We ran r2SCAN on r2SCAN+rVV10 geometries on a surface Zr atom (bonded to 6 O, and to O of the adsorbate; 1.7 Å below the adsorbate-free surface's top heavy atom; one of 2 alike) beside the adsorbed product of the step OH* + CF3COOH → O2CCF3* + H2O on hydroxylated (-111) face of monoclinic-phase ZrO2 bearing 4.5 bridging OH groups per square nanometer (coverage 0.75 per nm²) (remark: the product may have lower forms) and found that its atoms-in-molecules (AIM) charge on Zr in the ground state is 2.65 e, its final-state Bader charge of Zr, including the core-hole charge is 2.70 e and its CLS_max − CLS_min for Zr 3d5/2 over like atoms (initial state) is 0.19 eV.